DFT results

30 nm of Si with 1×10²¹ cm⁻³ As on 1×10¹⁸ cm⁻³ B, after 0.012 s at 1250 °C with 0.4 times the interstitials by VASP (LDA) → drive-in 4.46 nm, sheet resistance 200 Ω/sq, slope at the junction 0.554 nm/decade, active dopant at the surface 19.9 10¹⁹ cm⁻³